Task: estimate the HSE result for Ag2ZnSiSTe3 (Cm, monoclinic).
Answer: theoretical lowest direct bandgap 1.089 eV